Simulation summary

According to r2SCAN on HSE06 geometries, the Mg_C-S_C associate in carbon [Fd-3m] (charge +1, spin 1/2, about C3v symmetry, nucleus: Mg with 9 C at 1.82 to 2.24 Å and 1 S at 2.16 Å, part of the defect, 1.82 Å from the atom with the most spin) (remark: the isotropic part lacks core polarization) has a ²⁵Mg isotropic hyperfine coupling constant of -69.1 MHz and a b(²⁵Mg) = (A∥ − a)/2 of -0.03 MHz.

According to r2SCAN + T-matrix and Boltzmann transport, the C_Al defect in α-alumina (-1 charge state, 1 × 10²⁰ defects per cm³, excluding phonon scattering by free carriers) (remark: this method missed its lab check on dopants that give free carriers) has an average mass-only phonon-defect scattering rate at 2 THz of 0.021 ns⁻¹, an average mass-only phonon-defect scattering rate at 3 THz of 0.11 ns⁻¹, an average mass-only phonon-defect scattering rate at 4 THz of 0.35 ns⁻¹, an average mass-only phonon-defect scattering rate at 6 THz of 2.1 ns⁻¹, an average mass-only phonon-defect scattering rate at 8 THz of 9.9 ns⁻¹ and an average mass-only phonon-defect scattering rate at 12 THz of 17 ns⁻¹.

At the r2SCAN+rVV10 on r2SCAN geometries level, the recoil ejection of Co from the surface of bare Co(0001) surface (outward normal recoil of the highest atom, an Co with 9 Co-Co surface bonds, cell area 0.63 nm², 0 K) (remark: the same calculation in r2SCAN missed its lab check on differences between elements' cohesive energies) shows an unrelaxed removal energy of neutral Co (all atoms fixed) of 6.25 eV.

According to HSE06 on r2SCAN geometries, an O atom (bonded to 2 In and 1 Ga; 3.17 Å from the defect) at interstitial H (charge -1; as a hydroxyl; nearest metals In at 2.4 Å, In at 2.7 Å, In at 2.8 Å, Ga at 2.9 Å and In at 3.4 Å) in amorphous oxide with a metal composition of In:Ga:Zn = 10:1:1 (remark: such values missed their lab check; a learned potential made the glass; the structure isn't a minimum in HSE06; it may ionize in a larger cell; metals trap two of the electrons, and in HSE06 such forms are almost never as stable as charge +1; includes a lasting rearrangement of the glass) has a ¹⁷O NMR quadrupolar coupling parameter C_Q of 5.53 MHz.

At the HSE06 on r2SCAN geometries level, an O atom (neighbours Ga at 1.84 Å (which has 3 O), Ga at 1.85 Å (4 O), In at 2.21 Å (6 O); 2.74 Å from the defect) at an O vacancy (charge +1; the missing O was bonded to 1 In and 2 Ga; nearest metals Ga at 1.6 Å, In at 1.8 Å, Ga at 2.6 Å, Ga at 3.3 Å and In at 3.4 Å) in amorphous In-Ga oxide (In:Ga = 1:2) (remark: a learned potential made the glass; this form is never the stable one in HSE06) shows a s-like net spin within the atom's PAW radius of 0.004 electrons and a p-projected spin density integrated over the atomic PAW sphere of 0.055 electrons.

According to r2SCAN + one-dimensional multiphonon theory with HSE06 coupling, the Ge_Zn defect in zinc-blende ZnSe [F-43m] (M_tot = 0 μ_B at q = +2, M_tot = 1 μ_B at q = +1) (remark: from an extrapolated curve; other routes probably dominate; such values missed their lab check badly, and real capture can be far faster) has a direct non-radiative multiphonon capture cross-section for electrons at room temperature, defect initially in charge state +2 of 1.4e-15 cm².

At the r²SCAN level, a Ga atom (with a share of the trapped electrons; neighbours O at 1.89, 1.93 and 1.96 Å; H at 2.13 Å; nearest metal Ga at 2.51 Å; 1.59 Å from the defect) at an O vacancy holding one H (charge -1; as H on metal; the missing O was bonded to 3 Ga; nearest metals Ga at 1.6 Å, Ga at 2.1 Å, Ga at 2.2 Å, Zn at 3.2 Å and Ga at 3.6 Å) in amorphous Ga-Zn-O with Ga:Zn = 5:1 (remark: not checked against measurements; a learned potential made the glass; metals trap two of the electrons; without the cell's charged background, about 0.2 eV higher per unit of positive charge; with the core hole its sign may differ) shows an initial-state Ga 1s core-level shift (CLS) from the mean Ga binding energy in the defect-free film of 0.20 eV and an initial-state ΔBE(Ga 1s) vs. the same atom without the defect of 0.02 eV.

According to LC-ωPBE-D3(BJ)/SMD//B3LYP-D4, Si–Br bond cleavage in SiH3-Br by HF2⁻ in aqueous solution (explicit solvation by 3 further H2O, 1 mol dm⁻³ etchant, by an associative mechanism) (remark: this method missed its lab check; the change with temperature is unreliable; rough, as its top isn't a saddle) has a log10 of the Eyring rate constant per bond (s⁻¹) at 80 °C and 1 M etchant of 7.9.